First-principles data

amorphous SiO2 with 4.1 OH per nm², reaction O-H* + HfCl4 → O-HfCl3* + HCl at a full inhibitor layer of trimethoxy(propyl)silane (bound by Si(nPr)(OMe)3 + H* → SiC5H13O2* + CH4O; 2.8 per nm²), less one molecule per cell,, 1.45 nm² cell, gas at 10 Pa
functional: transition-state theory on optB88-vdW//r²SCAN+rVV10
remark: not checked against measurements; an unconfirmed saddle; one patch of a glass that a learned potential made; the separated products may be too high; the slab has a lower form; with estimated vibrations
log₁₀ of the net reaction rate per surface site (s⁻¹) at 150 °C, side reactions ignored: 4.2
log₁₀ of the net reaction rate per surface site (s⁻¹) at 250 °C, side reactions ignored: 4.1
log₁₀ of the net reaction rate per surface site (s⁻¹) at 350 °C, side reactions ignored: 4.1

tetragonal (P42/nmc) ZrO2 with Ce on 18.8% of the cation sites, stress-free, one quasi-random Zr26Ce6O64 cell
functional: HSE06 on r²SCAN+rVV10 geometries
remark: not checked against measurements
calculated energy gap (counting any defect levels): 4.03 eV

Cu [Fm-3m], N-S pair (interstitial N and S on Cu's site), 108-site supercell, 3.36 Å apart, sharing no host neighbours, N beside 6 Cu
functional: DFT (r2SCAN)
remark: not checked against measurements
binding energy Eb (positive values indicate an attractive interaction): 0.181 eV

clean Si(001)-2×1, with one P atom in the nearest like top site that isn't bonded to the site, reaction PH3(g) → PH2* + H* (dissociative adsorption) at the two atoms of one dimer (bare Si and bare Si), 2.36 nm² cell
functional: rev-vdW-DF2//r²SCAN+rVV10
remark: not checked against measurements
energy change on going from the separated reactants to the product: -2.19 eV

the aqueous cleavage of the Ge-O bond of GeF3-OGe(OH)3 (a cluster model of GeO2) by HF, 3 further explicit waters, etchant at 1 mol/L, associative path
functional: ωB97M-V/C-PCM//B3LYP-D4
remark: this method missed its lab check; in ωB97M-V/SMD it lies below a neighboring minimum, so is no barrier from that side
ΔG‡ for H transfer via TS3 measured from the separated reactants at 25 °C: -48.2 kJ/mol
ΔG‡ of TS4 (H transfer) measured from the separated reactants at 25 °C: -37.3 kJ/mol

bimolecular oxidative-addition reaction between W(CO)5(g) and HI(g) producing WHI(CO)5(g)
functional: ωB97X-D3(BJ)
q(W) (Hirshfeld, reactant 1): 0.13 e
length of the reacting I–H bond in the second reactant: 1.61 angstrom
Mayer bond order (MBO) of the reactive I–H bond in the second reactant: 0.99
Hirshfeld atomic charge q(I) in the second reactant: -0.06 e

CuAu-type InGaAs2, Cu dopant on a Ga site (CuGa), In and Ga in alternate (001) planes (the real alloy is mostly random), charge -2, atom: In with 4 As at 2.59 to 2.65 Å, 4.1 Å from the defect
functional: r²SCAN ΔSCF
remark: such values missed their lab check, which had only other elements; one k-point can split like atoms by about 0.3 eV
ΔBE(In 3d) vs. defect-free bulk: -0.51 eV
initial-state component of the indium 3d XPS chemical shift, referenced to the defect-free host: -0.50 eV
final-state contribution to the In 3d core-level shift relative to the perfect crystal: -0.01 eV

low-density a-InGaZnO4 model with ρ = 5.24 g·cm⁻³, In atom (with a share of the trapped electrons; neighbours O at 2.03, 2.19 and 2.20 Å; nearest metal In at 2.77 Å; 1.98 Å from the defect) at an O vacancy (charge 0; the missing O was bonded to 3 In and 1 Zn; nearest metals In at 1.5 Å, In at 2.0 Å, Zn at 2.8 Å, In at 2.8 Å and In at 3.3 Å)
functional: HSE06 ΔSCF on r²SCAN geometries
remark: not checked against measurements; a learned potential made the glass
In 3d BE shift vs. mean In BE of the defect-free film: -0.28 eV

amorphous 1:4:1 indium-gallium-zinc oxide, O atom (bonded to 4 Ga; 3.99 Å from the defect) at interstitial H (charge +1; as a hydroxyl; nearest metals Ga at 2.3 Å, Zn at 2.5 Å, Ga at 2.5 Å, Ga at 2.5 Å and Zn at 2.8 Å)
functional: DFT (r2SCAN)
remark: such values missed their lab check; a learned potential made the glass
C_Q(¹⁷O): -2.90 MHz
quadrupole asymmetry parameter η: 0.13

the reaction CHCC(CH)CHC* → CHCCHC* + CHC* on Ru(10-15)
functional: rev-vdW-DF2
C···C distance in the TS, breaking bond: 1.77 angstrom
imaginary frequency of the transition state (magnitude, rigid slab): 366 1/cm
net atomic Bader charges summed over the adsorbate in the transition state: -1.64 e
E_ZPE(TS) − E_ZPE(IS): -0.07 eV

adsorbed COH on Co(0001)
functional: rev-vdW-DF2
smallest bond length between C of the adsorbate and Co of the surface: 1.85 angstrom
length of the C–O bond in the adsorbed state: 1.34 angstrom
length of the O–H bond in the adsorbed state: 0.98 angstrom

gas-phase reaction CoCp(CO)2 + Si(OH)(NH2)3 → Co(OSi(NH2)3)(CO)2 + CpH, second reactant: a molecular model of a silanol on nitride; surface modeled: silicon nitride
functional: ωB97X-D3(BJ)
remark: another of the model's groups binds in the highest saddle, which may lie too low
activation entropy ΔS‡ at 298 K and 1 bar (triplet pathway, relative to isolated reactants): -160.7 J/(mol K)
ZPE correction to ΔH‡ (triplet surface, relative to separated reactants): -18.4 kJ/mol